With DFT-r2SCAN, we obtain for Ba2Sr2Ca4Si3Ge (space group I4mm) a density of 3.247 g/cm³, a mean distance to the nearest neighbour of 3.104 Å, a lattice constant a of 7.086 Å, a lattice constant c of 15.62 Å and a mean distance from the Ca site to its 4 nearest neighbours of 3.048 Å.

Calculations on Gd2In2Se5S (space group Cm) with rVV10 yield a density of 5.502 g/cm³, a mean distance to the nearest neighbour of 2.698 Å, a lattice constant a of 20.43 Å, a lattice constant b of 4.212 Å, a lattice constant c of 7.291 Å and a β of the conventional cell of 110.9 °.

With DFT-HSE06, we obtain for SrSnSSe (space group P4/mmm) a density of 4.758 g/cm³, a mean distance to the nearest neighbour of 3.007 Å, a lattice constant a of 4.292 Å, a lattice constant c of 6.013 Å and a mean distance from the Sn site to its 6 nearest neighbours of 3.025 Å.

Calculations on Sr2OsRuFe2Si4 (space group C222) with DFT-r2SCAN (remark: not the ground state) yield a density of 6.497 g/cm³, a mean distance to the nearest neighbour of 2.544 Å, a lattice constant a of 5.705 Å, a lattice constant b of 10.86 Å, a lattice constant c of 5.700 Å and a mean distance from the Os site to its 4 nearest neighbours of 2.384 Å.

Calculations on SiGe3O8 (space group P1) with DFT-r2SCAN yield a density of 3.268 g/cm³, a mean distance to the nearest neighbour of 1.688 Å, a lattice constant a of 5.046 Å, a lattice constant b of 5.082 Å, a lattice constant c of 8.484 Å and a mean distance from Ge to its 4 nearest neighbours of 1.740 Å.

Calculations on Pd2Si (palladium silicide) (space group I4/mmm) with DFT-r2SCAN yield a density of 9.492 g/cm³, a mean distance to the nearest neighbour of 2.503 Å, a lattice constant a of 2.951 Å, a lattice constant c of 9.678 Å and a mean distance from the Pd site to its 12 nearest neighbours of 2.783 Å. As measured, Pd2Si (P-62m) has a density of 9.59 g/cm³.

Calculations on Mg3CdTe4 (space group P-43m) with DFT-r2SCAN yield a density of 4.230 g/cm³, a mean distance to the nearest neighbour of 2.804 Å, a lattice constant a of 6.488 Å, a mean distance from Cd to its 4 nearest neighbours of 2.843 Å and a mean distance from Mg to its 4 nearest neighbours of 2.799 Å.

Calculations on In3Ga3Sb5P (space group Cm) with DFT-r2SCAN yield a density of 5.457 g/cm³, a mean distance to the nearest neighbour of 2.619 Å, a lattice constant a of 16.45 Å, a lattice constant b of 4.385 Å, a lattice constant c of 10.47 Å and a β of the conventional cell of 106.0 °.

With DFT-HSE06, we obtain for FrK3F4 (space group Cmmm) a density of 3.904 g/cm³, a mean distance to the nearest neighbour of 2.743 Å, a lattice constant a of 7.956 Å, a lattice constant b of 11.22 Å, a lattice constant c of 3.966 Å and a mean distance from the F site to its 6 nearest neighbours of 2.811 Å.

Calculations on TaNbMoAu (space group F-43m) with DFT-r2SCAN yield a density of 13.65 g/cm³, a mean distance to the nearest neighbour of 2.818 Å, a lattice constant a of 6.509 Å and a mean distance from the Au site to its 8 nearest neighbours of 2.818 Å.

Calculations on AgAuIn2Se4 (space group I-4) with DFT-r2SCAN yield a density of 6.337 g/cm³, a mean distance to the nearest neighbour of 2.621 Å, a lattice constant a of 6.108 Å, a lattice constant c of 11.95 Å and a mean distance from the In site to its 4 nearest neighbours of 2.617 Å.

With DFT-r2SCAN, we obtain for Na2MgSnBr6 (space group R3) a density of 3.722 g/cm³, a mean distance to the nearest neighbour of 2.765 Å, a lattice constant a of 7.261 Å, a lattice constant c of 19.59 Å and a mean distance from the Mg site to its 6 nearest neighbours of 2.708 Å.

Calculations on HfSn3S8 (space group P2) with DFT-r2SCAN yield a density of 4.914 g/cm³, a mean distance to the nearest neighbour of 2.524 Å, a lattice constant a of 5.811 Å, a lattice constant b of 7.214 Å, a lattice constant c of 6.377 Å and a β of the conventional cell of 90.55 °.

Calculations on B2Se2ClF (space group Amm2) with HSE06+D3 yield a density of 2.626 g/cm³, a mean distance to the nearest neighbour of 1.661 Å, a lattice constant a of 7.362 Å, a lattice constant b of 6.344 Å, a lattice constant c of 12.68 Å and a mean distance from F to its nearest neighbour of 1.313 Å.

Calculations on Mg3CoMn6O16 (space group P3m1) with DFT-PBEsol (remark: not the ground state) yield a density of 4.560 g/cm³, a mean distance to the nearest neighbour of 1.891 Å, a lattice constant a of 5.714 Å, a lattice constant c of 9.241 Å, a mean distance from Mg to its 4 nearest neighbours of 2.020 Å and a mean distance from Co to its 4 nearest neighbours of 1.898 Å.

With DFT-r2SCAN, we obtain for Zr2N (space group P4_2/mnm) a density of 6.738 g/cm³, a mean distance to the nearest neighbour of 2.270 Å, a lattice constant a of 5.414 Å, a lattice constant c of 3.304 Å and a mean distance from the Zr site to its 3 nearest neighbours of 2.270 Å.